unsupported 16-cation-layer (011) slab cleaved from ferroelectric o-HfO$_2$ (Pca21), uncapped clean surfaces, c-axis polar, sides named for the polarization inherited from the bulk on cutting by LDA on r2SCAN+rVV10 geometries (remark: not checked against measurements; the film left that phase as it relaxed, and what it became depends on the search; the phase may yet survive in DFT; a lower form may have been missed) → excess energy per surface area (mean of both faces, relative to the crystal) 1.917 J/m², energy relative to the bulk monoclinic (P21/c) phase 326.3 meV per cation, vacuum level at the polarization's positive face minus that at its negative face 0.00 eV